First-principles data

compound	space group	theory	plasma energy ħω_p [eV]	Fermi velocity vF (rms) [×10⁵ m/s]	product of resistivity and mean free path [×10⁻¹⁶ Ω m²]	plasma frequency along the direction where it is lowest [eV]	maximum plasma energy ħω_p [eV]	resistivity–mean free path product along the best axis [×10⁻¹⁶ Ω m²]
Co3Sn2S2	R-3m	r2SCAN	1.32	2.08	65.4	1.31	1.33	64.2